When Ca on Si's site paired with one Si vacancy in CaSi (space group Cmcm) is calculated with PBEsol + transition-state theory with r2SCAN vibrations (remark: the same calculation in r2SCAN missed its lab check on diffusion in compounds; a lower path may exist), the log10 of the defect's own diffusion coefficient in cm²/s at 300 °C (along b) is -26.8.
We ran a collision-limit estimate on ωB97M-V//PBE0-D3(BJ) on the gas-phase reaction Zr(NH2)(OMe)3 → Zr(OMe)3 + NH2 (remark: not checked against measurements) and found that its log10 of an upper bound on the high-pressure rate constant in s⁻¹ (200 °C) is -26.6, its log10 of an upper bound on the high-pressure rate constant in s⁻¹ (300 °C) is -18.7 and its log10 of an upper bound on the high-pressure rate constant in s⁻¹ (400 °C) is -13.2.
When gaseous CHFClI (name: chlorofluoroiodomethane) is calculated with binary-encounter-Bethe (BEB) theory on Hartree-Fock orbitals with an ωB97M-V threshold (remark: not checked against measurements), the total electron-impact ionization cross section at 70 eV is 10.6 Å², the total electron-impact ionization cross section at 100 eV is 10.2 Å², the total electron-impact ionization cross section at 200 eV is 8.05 Å², the total electron-impact ionization cross section at 500 eV is 4.71 Å² and the total electron-impact ionization cross section at 1000 eV is 2.85 Å².
When hexagonal CaCd2 (space group #194) (relaxed using the r2SCAN functional) is calculated with LAK, the ballistic conductance per area (across the (0001) plane) is 0.347 ×10¹⁵ S/m², the ballistic conductance per area (across the (10-10) plane) is 0.369 ×10¹⁵ S/m², the ballistic conductance per area (across the (11-20) plane) is 0.386 ×10¹⁵ S/m² and the ballistic conductance per area (across the (10-11) plane) is 0.390 ×10¹⁵ S/m².
When the reaction O-[C4H12NSi]* + Hf(NMe2)4 → O-Hf(NMe2)3* + [C4H12NSi]NMe2 (Hf(NMe2)4 = tetrakis(dimethylamido)hafnium) at a full inhibitor layer of bis(dimethylamino)dimethylsilane (bound by SiMe2(NMe2)2 + H* → SiC4H12N* + C2H7N; 2.0 per nm²) on β-Si3N4(0001) with 6.0 OH and 6.0 NH per nm² (1.50 nm² cell, gas at 10 Pa) is calculated with transition-state theory on optB88-vdW//r2SCAN+rVV10 (remark: not checked against measurements; from a constrained structure, not a true saddle; the slab has a lower form; with estimated vibrations), the log10 of the rate constant of the reaction from the adsorbed state in s⁻¹ (250 °C) is -23.1.
When an In atom (bonded to 6 O; 3.01 Å from the defect) at an O vacancy holding two H (charge +2; as one H on metal and a hydroxyl; the missing O was bonded to 4 In and 1 Zn; nearest metals Zn at 2.0 Å, In at 2.3 Å, In at 2.6 Å, In at 2.7 Å and In at 2.8 Å) in amorphous InZnO_x (In/Zn = 5/1) is calculated with DFT (r2SCAN) (remark: not checked against measurements; a learned potential made the glass; without the cell's charged background, about 0.2 eV higher per unit of positive charge; with the core hole its sign may differ), the initial-state In 1s binding-energy shift (relative to its element's mean in the defect-free film) is 0.33 eV and the initial-state In 1s binding-energy shift (relative to the same atom without the defect) is 0.20 eV.
We ran PBE0-D3(BJ)//ωB97X-D3(BJ) on the gas-phase dissociative ionization e⁻ + Al(dmae) → Al⁺ + dmae + 2 e⁻ (dmae: 2-dimethylaminoethoxo) (remark: not checked against measurements) and found that its thermochemical threshold energy at 0 K is 11.10 eV.
When gaseous GaH(OiPr)⁺ (singlet, cation of: hydrido(isopropoxo)gallium) is calculated with ωB97X-D3(BJ), the Hirshfeld charge on the Ga atom is 0.88 e, the Hirshfeld charge on the lone H on the central Ga is 0.02 e and the Hirshfeld charge on the isopropoxo ligand is 0.10 e.